Computed values

When USn (space group R-3m) (+0.8% uniaxial strain along [0001]) is calculated with MACE-MPA-0 (machine-learned potential) (remark: without LO-TO splitting), the highest optical phonon frequency at Γ is 138 cm-1.